Computed values

Task: estimate the PBEsol result for a neutral Cs interstitial in Cs2NaInBr6 [Fm-3m] (30-atom cell).
Answer: theoretical largest spacing between adjacent energy levels near the Fermi level 1.670 eV and theoretical energy gap between occupied and unoccupied states 0.000 eV

Task: estimate the HISS result for Pb4S3 [C2/m, No. 12].
Answer: theoretical energy band gap 0.00 eV

Task: estimate the BEEF-vdW result for scandium on the barium site in barium titanate (BaTiO3) [P21/m, No. 11] (1 in 6).
Answer: net spin magnetisation per cell 1 μ_B and largest atomic spin magnetic moment 0.570 μ_B

Q: What does LDA give for a neutral Ti-on-Ir antisite in TiIrSi [Pnma] (24-atom cell, from the pure elements) (remark: doubtful: it includes the strain energy of another functional's geometry)?
A: The defect formation energy is 1.40 eV.

Q: What does PBEsol give for Zn2Ag4YSr9 [Cm, No. 8] (middle pair)?
A: The D(E) averaged from about 0.4 eV below to about 0.4 eV above EF is 0.883 states/eV per atom.

Q: What does rVV10 give for niobium on the manganese site in manganese ditelluride (MnTe2) [Cmcm, No. 63] (1 in 8)?
A: The lattice parameter a is 3.869 Å, the b-axis length is 6.521 Å, the c is 12.76 Å, the average distance from the impurity site to the 6 nearest atoms is 2.821 Å and the ΔV_atom/V_atom is 0.772 %.

Q: What does r2SCAN give for a (100) slab of PtRh2Fe [I-4m2, No. 119] (3.8 Å film)?
A: The magnetization M is 1.55 μB/atom.

Task: estimate the HSE06 result for a neutral missing magnesium atom in Pd3ScMg2 [P4/mmm, No. 123] (48-atom cell).
Answer: D(E) averaged from about 0.4 eV below to about 0.4 eV above EF 0.361 states/eV per atom

Q: What does PBEsol give for chromium on the boron site in wurtzite boron phosphide (1 in 36)?
A: The energy of substitution is 4.06 eV.

Q: What does HSE06 give for a (110) slab of GaCuY2 [P4/mmm, No. 123] (9.7 Å film)?
A: The theoretical energy band gap is 0.00 eV.

Q: What does TM give for antimony on the bismuth site in Bi2ScCa [R-3m, No. 166] (1 in 14)?
A: The D(E) averaged from about 0.4 eV below to about 0.4 eV above EF is 0.587 states/eV per atom.

Q: What does r2SCAN give for titanium on the ruthenium site in RuBiF6 [R-3, No. 148] (1 in 4)?
A: The lattice parameter a is 5.293 Å, the c is 14.96 Å, the average distance from the impurity site to the 6 nearest atoms is 1.910 Å and the ΔV_atom/V_atom is 0.055 %.

Q: What does WC give for MgCd2SeTe2 [C2]?
A: The theoretical largest spacing between adjacent energy levels near the Fermi level is 0.366 eV and the theoretical energy gap between occupied and unoccupied states is 0.366 eV.

Q: What does r2SCAN give for scandium on the niobium site in Pd6NbMg [P4/mmm, No. 123] (1 in 4)?
A: The lattice parameter a is 3.946 Å, the c is 7.846 Å, the average distance from the impurity site to the 12 nearest atoms is 2.795 Å and the ΔV_atom/V_atom is 0.351 %.

Q: What does HSE06 give for a (100) slab of Zn7Cu2La3 [C2/m, No. 12] (13.2 Å film) (remark: doubtful: it includes the strain energy of another functional's geometry)?
A: The E_surf is 0.90 J m-2.

Q: What does r2SCAN give for the (100) surface of YGe [Pnma] (3.9 Å film)?
A: The ⟨dNN⟩ is 2.853 Å, the z_max − z_min of the slab's atomic positions is 2.346 Å and the shortest interatomic distance d_min is 2.779 Å.

Task: estimate the PET-OMat-S (machine-learned potential) result for La2CaBa3N4 [Pm, No. 6] (remark: doubtful: it includes the strain energy of another functional's geometry).
Answer: formation energy -0.82 eV atom⁻¹

Task: estimate the PBEsol0 result for RbKMg2Sb2 [P4mm].
Answer: theoretical energy band gap 2.40 eV

Q: What does HSE06 give for a (100) slab of Sn6Au3Ni2Co [C2/m, No. 12] (6.3 Å film) (remark: doubtful: it includes the strain energy of another functional's geometry)?
A: The E_surf is 1.16 J m-2.

Q: What does PBEsol give for Ge substituting for Sn (site 2 of 2) in NbPd12Sn3 [P4/mmm] (1 in 6)?
A: The energy of substitution is 0.60 eV.

Q: What does HSE06 give for bromine on the chlorine site in teepleite (Na2H4BO4Cl) (1 in 4) (remark: doubtful: it includes the strain energy of another functional's geometry)?
A: The energy of substitution is 0.47 eV.

Task: estimate the MACE-MPA-0 (machine-learned potential) result for neutral antisite tin on the cadmium sublattice (site 2 of 3) in Sn3Cd5Se8 [R-3m, No. 166] (32-atom cell, from the pure elements).
Answer: defect formation energy 0.12 eV

Q: What does HISS give for a (010) slab of AlAg2 [P21/m, No. 11] (8.9 Å film) (remark: doubtful: it includes the strain energy of another functional's geometry)?
A: The E_surf is 1.03 J m-2.

Q: What does r2SCAN give for a neutral missing cobalt atom in RhCoCa3O6 [R-3c, No. 167] (44-atom cell) (remark: doubtful: the run may have ended in a false, metastable or unconverged electronic or spin state)?
A: The D(E) averaged from about 0.4 eV below to about 0.4 eV above EF is 0.400 states/eV per atom and the spin polarisation near the Fermi level is -72.13 %.